We ran r2SCAN+rVV10 on monoclinic SbS₂ in C2/m and found that its mass density is 4.30 g/cm3, its energy relative to competing phases is 7 meV atom⁻¹ and its atomisation energy per atom is 3.24 eV/atom.

We ran Boltzmann equation in the hybrid HSE06, with Ga's mass set to 50.9 on rhombohedral GaAlO₃ in R-3 (temperature: 300, mass of: Ga, mass: 50.9) and found that its average κL at 300 K (HSE06 BTE, one element's mass modified) is 17.79 W/m-K, its maximum directional κ_lat at T = 300 K from the phonon BTE with HSE06 force constants and an artificial mass for one element is 19.32 W/m-K, its smallest eigenvalue of κ_lat (HSE06, phonon BTE, T = 300 K, one element's mass altered) is 17.03 W/m-K, its lattice thermal conductivity anisotropy ratio κ_max/κ_min at 300 K (BTE, HSE06, one element's mass changed) is 1.13, its mean lattice thermal conductivity κl at 300 K from HSE06 Boltzmann transport, with all elements monoisotopic and one assigned a different mass is 17.90 W/m-K and its phonon ⟨Γ/ω⟩ at 300 K (HSE06, BTE, modified mass for one element) is 1.21 %.